{"formula": "Pd-Cu-Zn-Al compound PdCuZnAl", "sg": "P4mm", "xc": "r²SCAN", "bulk resistivity at room temperature [μΩ cm]": 6.5}
{"formula": "beta-Ti3Au", "sg": "Pm-3n", "xc": "GGA-PBEsol", "bulk resistivity at room temperature [μΩ cm]": 34.8}
{"formula": "titanium vanadium nitride TiVN", "sg": "P3m1", "xc": "r²SCAN", "bulk resistivity at room temperature [μΩ cm]": 37.6}
{"formula": "PtAg5", "sg": "P4/mmm", "xc": "GGA-PBEsol", "bulk resistivity at room temperature [μΩ cm]": 2.8}
{"formula": "Ca-Ru-Zn compound Ca2RuZn6", "sg": "P-3m1", "xc": "GGA-PBEsol", "bulk resistivity at room temperature [μΩ cm]": 34.6}
{"formula": "Ta-Pt-Ag compound TaPt2Ag", "sg": "I4/mmm", "case": "using the HfPt2Ag cell parameters", "xc": "r²SCAN", "bulk resistivity at room temperature [μΩ cm]": 46.3}
{"formula": "PtNiAl2", "sg": "Fm-3m", "xc": "GGA-PBEsol", "bulk resistivity at room temperature [μΩ cm]": 10.2}
{"formula": "Nb-W-Mo compound NbWMo4", "sg": "Cmmm", "xc": "r²SCAN", "bulk resistivity at room temperature [μΩ cm]": 5.6}
{"formula": "MgTi2Zn", "sg": "P4mm", "xc": "GGA-PBEsol", "remark": "doubtful", "bulk resistivity at room temperature [μΩ cm]": 82.2}
{"formula": "W-Co-Rh compound W2CoRh", "sg": "Pmm2", "xc": "GGA-PBEsol", "bulk resistivity at room temperature [μΩ cm]": 14.0}
{"formula": "barium iridium phosphide BaIr2P2", "sg": "I4/mmm", "xc": "GGA-PBEsol", "bulk resistivity at room temperature [μΩ cm]": 36.4}
{"formula": "scandium titanium oxide Sc4TiO4", "sg": "I4/m", "case": "using the Sc4TiN4 cell parameters", "xc": "GGA-PBEsol", "bulk resistivity at room temperature [μΩ cm]": 72.0}
{"formula": "SrCa2Cd", "sg": "P4mm", "xc": "GGA-PBEsol", "bulk resistivity at room temperature [μΩ cm]": 25.0}
{"formula": "Ta2CoAl3", "sg": "R-3m", "xc": "r²SCAN", "bulk resistivity at room temperature [μΩ cm]": 39.9}
{"formula": "Ca-Y-Ti-Pt compound CaYTiPt2", "sg": "I-4m2", "case": "using the CaScTiPt2 cell parameters", "xc": "GGA-PBEsol", "bulk resistivity at room temperature [μΩ cm]": 61.7}
{"formula": "Ca-Mg-Al compound CaMgAl", "sg": "Imma", "xc": "r²SCAN", "bulk resistivity at room temperature [μΩ cm]": 15.0}
{"formula": "Mg-Ti-Au-Ag compound MgTiAuAg", "sg": "F-43m", "xc": "GGA-PBEsol", "bulk resistivity at room temperature [μΩ cm]": 29.5}
{"formula": "Nb3Ru2Mo4", "sg": "P-3m1", "xc": "r²SCAN", "bulk resistivity at room temperature [μΩ cm]": 43.1}
{"formula": "Pt-Cu compound Pt3Cu", "sg": "P4/mmm", "xc": "r²SCAN", "bulk resistivity at room temperature [μΩ cm]": 12.3}
{"formula": "zirconium titanium nitride ZrTi5N6", "sg": "P4/mmm", "xc": "r²SCAN", "bulk resistivity at room temperature [μΩ cm]": 27.1}
{"formula": "ScAlB4", "sg": "P6/mmm", "case": "1 + 1 superlattice", "xc": "GGA-PBEsol", "bulk resistivity at room temperature [μΩ cm]": 7.3}
{"formula": "molybdenum nitride MoN", "sg": "P6_3/mmc", "case": "pressure: 6 GPa", "xc": "r²SCAN", "bulk resistivity at room temperature [μΩ cm]": 16.3}
{"formula": "Cu", "case": "sheared by +3.6% between the [001] and [110] axes", "xc": "GGA-PBEsol", "bulk resistivity at room temperature [μΩ cm]": 1.7, "expt.": "unstrained Cu (fcc, Fm-3m): resistivity 1.72 μΩ cm (293 K)"}
{"formula": "Sr-Pt-Zn compound SrPtZn", "sg": "P6_3/mmc", "xc": "GGA-PBEsol", "bulk resistivity at room temperature [μΩ cm]": 10.2}
{"formula": "titanium hafnium boride TiHf2B6", "sg": "P6/mmm", "xc": "r²SCAN", "bulk resistivity at room temperature [μΩ cm]": 6.0}
{"formula": "La-Au-In compound LaAu4In2", "sg": "I4/mmm", "xc": "GGA-PBEsol", "bulk resistivity at room temperature [μΩ cm]": 20.6}
{"formula": "magnesium zinc nitride Mg6Zn2N", "sg": "Fm-3m", "xc": "GGA-PBEsol", "bulk resistivity at room temperature [μΩ cm]": 9.6}
{"formula": "hafnium vanadium tungsten nitride HfV2WN4", "sg": "Pmm2", "case": "using the HfNb2WN4 cell parameters", "xc": "GGA-PBEsol", "remark": "doubtful", "bulk resistivity at room temperature [μΩ cm]": 96.2}
{"formula": "SrNiGe", "sg": "P4/nmm", "xc": "r²SCAN", "bulk resistivity at room temperature [μΩ cm]": 58.1}
{"formula": "Y-Ga compound Y3Ga", "sg": "P4/mmm", "xc": "r²SCAN", "bulk resistivity at room temperature [μΩ cm]": 84.1}
{"formula": "HfAuCuIn", "sg": "F-43m", "case": "on the lattice of HfPdCuIn", "xc": "GGA-PBEsol", "bulk resistivity at room temperature [μΩ cm]": 18.6}
{"formula": "barium calcium platinum nitride BaCaPt2N2", "sg": "P-4m2", "xc": "GGA-PBEsol", "remark": "doubtful", "bulk resistivity at room temperature [μΩ cm]": 5.8}